crystal	case	theory	remark	lower-bound log10 uptake selectivity (rate on H-terminated Ge over rate on SiO2) at 250 °C	lower-bound log10 uptake selectivity (rate on H-terminated Ge over rate on SiO2) at 350 °C	upper limit at 250 °C of log10(uptake rate on H-terminated Ge / uptake rate on SiO2)	upper limit at 350 °C of log10(uptake rate on H-terminated Ge / uptake rate on SiO2)
H/Ge(100)-(2×1) (1 H per dimer atom) vs a-SiO2 (OH density 4.1 nm⁻²)	initial uptake of tricarbonyl(trimethylenemethane)ruthenium with no inhibitor, precursor at 10 Pa	transition-state theory on optB88-vdW//r²SCAN+rVV10 (no better than guessing on published processes)	r2SCAN+rVV10 missed its lab check on sticking probabilities; first steps on ideal surfaces, not a film's selectivity; one patch of a glass that a learned potential made; the limits are for a further step that takes 1 s or no time; the reference surface relaxed to a lower form; the slab has a lower form; this approach missed its lab check on selectivity	-6.6	-5.2	-4.3	-1.2